[PET-OMat-S (machine-learned potential)] Ca3Mn2O7 (Cmc21), -1.5% [001] uniaxial strain: energy relative to the unstrained cell = 1.188 meV/atom, uniaxial stress, positive in tension = -2.198 GPa
[DFT-PBEsol] Ga3AlN4 (Pm), (001) in-plane biaxial strain of -3%: lattice constant a = 4.987 Å, lattice constant b = 3.069 Å, lattice constant c = 5.589 Å, density = 5.672 g/cm³, mean distance to the nearest neighbour = 1.894 Å, shortest distance from Ga to its first shell of neighbours = 1.912 Å
[PET-OMat-S (machine-learned potential)] AlIn3O6 (R3): volume = 12.0 Å³ per atom
[DFT-PBE] SrPbRu2O6 (I-42m): lattice constant a = 5.571 Å, lattice constant c = 8.072 Å, density = 7.860 g/cm³, mean distance to the nearest neighbour = 2.121 Å
[DFT-PBE] Pb3STe2 (I4/mmm), (001) in-plane biaxial strain of -0.8%: hole mass (harmonic mean over directions) = 0.117 m_e, energy relative to the unstrained cell = 1.540 meV/atom, mean in-plane stress, positive in tension = -0.936 GPa
[vdW-DF-cx] WMo3S8 (Imm2): hole mass (harmonic mean over directions) = 0.681 m_e
[PET-MAD-S 1.6 (machine-learned potential)] TaNb2N3 (R32), -1% biaxial strain in the (0001) plane: lowest optical phonon at the zone centre (negative if imaginary) = 227.7 cm⁻¹
[DFT-PBE] Al4TeSe2S (Cm): volume = 25.2 Å³ per atom